Computed values

We ran HSE06 on Ag2CdGeTe4 [I-4] and found that its calculated Eg^dir is 0.79 eV.

We ran r²SCAN+rVV10 on hexagonal strontium beryllium aluminum silicide (Sr4Be6AlSi) [P-6m2, no. 187] and found that its maximum local moment m_max is 0.10 μB, its μ_0M_s is 0.00 T, its absolute DOS spin polarization at EF is 0.00 % and its FM stabilisation energy against the most favourable competing order is -9 meV per magnetic atom.

We ran r2SCAN on rhombohedral thallium lead oxide (Tl2PbO2) [R-3m, no. 166] and found that its density ρ is 9.97 g/cc and its atomization energy per atom is 3.33 eV atom⁻¹.

We ran r2SCAN on tetragonal potassium cobalt phosphide (KCo2P2) [I4/mmm, no. 139] and found that its net magnetization is 0.00 μ_B/atom.

We ran r2SCAN on rhombohedral Ca-Cu-Al compound CaCu2Al [R-3m, no. 166] and found that its volume per atom is 16.9 Å3/atom.

We ran the Bethe-Salpeter equation (on r²SCAN's bands) on triclinic (NH4)2K10NaZn6RhF28 [P1, no. 1] and found that its Eb^BSE (lowest singlet exciton) is 4.386 eV, its singlet–triplet exchange splitting of the lowest exciton is 584.5 meV and its offset above S1 of the lowest singlet exciton that is not optically dark is 3880 meV.

We ran r2SCAN on tetragonal cadmium antimonide (CdSb2) [I4122, no. 98] and found that its calculated Eg^dir is 0.46 eV.

When La4Ti2W7O27 [Cmmm] is calculated with r2SCAN, the E_form is -2.82 eV atom⁻¹.

When hexagonal titanium tungsten phosphide (TiW3P4) [P-6m2, no. 187] is calculated with r2SCAN, the shear modulus is 144 GPa and the Young's modulus is 356 GPa.

When trigonal Al2Ti2SnSi2O13 [P312, no. 149] is calculated with r2SCAN, the shear modulus is 90 GPa and the Young's modulus is 233 GPa.

When the (001) surface of MgCdZn2P4 [P21] is calculated with r2SCAN, the ionization energy is 4.43 eV.

We ran r2SCAN on Mg2Ti3C2O3 [R-3m] and found that its density ρ is 4.43 g/cc, its atomization energy per atom is 6.24 eV atom⁻¹ and its DOS at EF is 0.213 per eV per atom.